Simulation summary

r2SCAN predicts that Ir₄Zn₅ (space group No. 139) has an Im ε_inter at ħω = 0.5 eV of 39, an Im ε_inter at ħω = 0.75 eV of 29, an Im ε_inter at ħω = 1 eV of 27, an Im ε_inter at ħω = 1.25 eV of 23, an Im ε_inter at ħω = 1.5 eV of 23 and an Im ε_inter at ħω = 2 eV of 19. r2SCAN predicts that Ru₂AlSn (space group No. 123) has an Im ε_inter at ħω = 3 eV of 12 and an Im ε_inter at ħω = 5 eV of 5.2. r2SCAN+rVV10 gives Sc₂HfTe₄ (space group No. 12) an Im ε_inter at ħω = 0.5 eV of 33, an Im ε_inter at ħω = 0.75 eV of 25, an Im ε_inter at ħω = 1 eV of 17, an Im ε_inter at ħω = 1.25 eV of 10, an Im ε_inter at ħω = 1.5 eV of 6.8 and an Im ε_inter at ħω = 2 eV of 6.6. r2SCAN predicts that Pt3Si (space group I4/mcm) has an Im ε_inter at ħω = 0.5 eV of 61, an Im ε_inter at ħω = 0.75 eV of 44, an Im ε_inter at ħω = 1 eV of 33, an Im ε_inter at ħω = 1.25 eV of 32, an Im ε_inter at ħω = 1.5 eV of 29 and an Im ε_inter at ħω = 2 eV of 26. r2SCAN predicts that HoZn (space group No. 221) has an Im ε_inter at ħω = 0.5 eV of 13, an Im ε_inter at ħω = 0.75 eV of 13, an Im ε_inter at ħω = 1 eV of 13, an Im ε_inter at ħω = 1.25 eV of 18, an Im ε_inter at ħω = 1.5 eV of 19 and an Im ε_inter at ħω = 2 eV of 19. r2SCAN predicts that BaPt₄Ge (space group No. 12) has an Im ε_inter at ħω = 0.5 eV of 62, an Im ε_inter at ħω = 0.75 eV of 46, an Im ε_inter at ħω = 1 eV of 43, an Im ε_inter at ħω = 1.25 eV of 36, an Im ε_inter at ħω = 1.5 eV of 27 and an Im ε_inter at ħω = 2 eV of 20. r2SCAN gives Ca₃LaIr₈ (space group No. 156) an Im ε_inter at ħω = 0.5 eV of 41, an Im ε_inter at ħω = 0.75 eV of 44, an Im ε_inter at ħω = 1 eV of 47, an Im ε_inter at ħω = 1.25 eV of 51, an Im ε_inter at ħω = 1.5 eV of 38 and an Im ε_inter at ħω = 2 eV of 28. r2SCAN predicts that Pd₆Cu₅Sn (space group No. 65) has an Im ε_inter at ħω = 0.5 eV of 49, an Im ε_inter at ħω = 0.75 eV of 41, an Im ε_inter at ħω = 1 eV of 38, an Im ε_inter at ħω = 1.25 eV of 33, an Im ε_inter at ħω = 1.5 eV of 25 and an Im ε_inter at ħω = 2 eV of 16. r2SCAN predicts that Sc5RhPd2 (space group Pbam) has an Im ε_inter at ħω = 3 eV of 11 and an Im ε_inter at ħω = 5 eV of 8.6. r2SCAN predicts that Pd₆GeBi₂ (space group No. 71) has an Im ε_inter at ħω = 0.5 eV of 62, an Im ε_inter at ħω = 0.75 eV of 41, an Im ε_inter at ħω = 1 eV of 38, an Im ε_inter at ħω = 1.25 eV of 32, an Im ε_inter at ħω = 1.5 eV of 25 and an Im ε_inter at ħω = 2 eV of 15. r2SCAN gives AgGa₄Al₅ (space group No. 12) an Im ε_inter at ħω = 0.5 eV of 229, an Im ε_inter at ħω = 0.75 eV of 160, an Im ε_inter at ħω = 1 eV of 114, an Im ε_inter at ħω = 1.25 eV of 68, an Im ε_inter at ħω = 1.5 eV of 46 and an Im ε_inter at ħω = 2 eV of 20. r2SCAN gives NiRhGe₂ (space group No. 26) an Im ε_inter at ħω = 3 eV of 16 and an Im ε_inter at ħω = 5 eV of 13. r2SCAN predicts that Nb₄WIr₅ (space group No. 123) has an Im ε_inter at ħω = 0.5 eV of 43, an Im ε_inter at ħω = 0.75 eV of 24, an Im ε_inter at ħω = 1 eV of 16, an Im ε_inter at ħω = 1.25 eV of 10, an Im ε_inter at ħω = 1.5 eV of 12 and an Im ε_inter at ħω = 2 eV of 26. r2SCAN gives NiZnGa₄ (space group No. 124) an Im ε_inter at ħω = 3 eV of 19 and an Im ε_inter at ħω = 5 eV of 4.9. r2SCAN gives Mn5Co3 (space group Cmmm) an Im ε_inter at ħω = 3 eV of 21 and an Im ε_inter at ħω = 5 eV of 6.9. r2SCAN gives Sc₃NbRu₄ (space group No. 139) an Im ε_inter at ħω = 3 eV of 20 and an Im ε_inter at ħω = 5 eV of 14. r2SCAN gives MgPt₂ (space group No. 63) an Im ε_inter at ħω = 0.5 eV of 87, an Im ε_inter at ħω = 0.75 eV of 45, an Im ε_inter at ħω = 1 eV of 38, an Im ε_inter at ħω = 1.25 eV of 32, an Im ε_inter at ħω = 1.5 eV of 30 and an Im ε_inter at ħω = 2 eV of 25. r2SCAN predicts that Ta5W2 (space group R-3m) has an Im ε_inter at ħω = 3 eV of 17 and an Im ε_inter at ħω = 5 eV of 17. r2SCAN predicts that HfZr₃Pd₁₂ (space group No. 123) has an Im ε_inter at ħω = 0.5 eV of 5.4, an Im ε_inter at ħω = 0.75 eV of 7.4, an Im ε_inter at ħω = 1 eV of 13, an Im ε_inter at ħω = 1.25 eV of 15, an Im ε_inter at ħω = 1.5 eV of 20 and an Im ε_inter at ħω = 2 eV of 36. r2SCAN+rVV10 predicts that Sr₆Pd₂Cu (space group No. 12) has an Im ε_inter at ħω = 3 eV of 4.7 and an Im ε_inter at ħω = 5 eV of 2.3. r2SCAN predicts that La₃IrPt (space group No. 12) has an Im ε_inter at ħω = 3 eV of 13 and an Im ε_inter at ħω = 5 eV of 9.0. r2SCAN gives Hf5O2N5 (space group Cm) an Im ε_inter at ħω = 3 eV of 1.3 and an Im ε_inter at ħω = 5 eV of 6.4. r2SCAN gives Ag2Au7Al2 (space group Imm2) an Im ε_inter at ħω = 3 eV of 6.6 and an Im ε_inter at ħω = 5 eV of 4.1. r2SCAN gives Ba₂LaMg (space group No. 99) an Im ε_inter at ħω = 3 eV of 5.1 and an Im ε_inter at ħω = 5 eV of 2.5. r2SCAN predicts that Mg₄Pd₅Sn₄ (space group No. 160) has an Im ε_inter at ħω = 3 eV of 5.9 and an Im ε_inter at ħω = 5 eV of 5.5. r2SCAN gives Ce₂SnO₂ (space group No. 139) an Im ε_inter at ħω = 3 eV of 4.3 and an Im ε_inter at ħω = 5 eV of 7.2. r2SCAN gives Y₂In₃ (space group No. 43) an Im ε_inter at ħω = 0.5 eV of 61, an Im ε_inter at ħω = 0.75 eV of 40, an Im ε_inter at ħω = 1 eV of 35, an Im ε_inter at ħω = 1.25 eV of 34, an Im ε_inter at ħω = 1.5 eV of 27 and an Im ε_inter at ħω = 2 eV of 19. r2SCAN predicts that CaAu₈Zn₂ (space group No. 12) has an Im ε_inter at ħω = 3 eV of 7.2 and an Im ε_inter at ħω = 5 eV of 4.9. r2SCAN gives La₂AuZn₃ (space group No. 69) an Im ε_inter at ħω = 3 eV of 6.1 and an Im ε_inter at ħω = 5 eV of 7.2. r2SCAN predicts that Y4Ir3Ga16 (space group P4/mmm) has an Im ε_inter at ħω = 3 eV of 18 and an Im ε_inter at ħω = 5 eV of 11. r2SCAN+rVV10 predicts that BaRuSnP (space group No. 129) has an Im ε_inter at ħω = 0.5 eV of 8.7, an Im ε_inter at ħω = 0.75 eV of 13, an Im ε_inter at ħω = 1 eV of 13, an Im ε_inter at ħω = 1.25 eV of 17, an Im ε_inter at ħω = 1.5 eV of 18 and an Im ε_inter at ħω = 2 eV of 11. r2SCAN predicts that ZrNbW₁₄ (space group No. 65) has an Im ε_inter at ħω = 0.5 eV of 36, an Im ε_inter at ħω = 0.75 eV of 34, an Im ε_inter at ħω = 1 eV of 35, an Im ε_inter at ħω = 1.25 eV of 34, an Im ε_inter at ħω = 1.5 eV of 33 and an Im ε_inter at ħω = 2 eV of 24.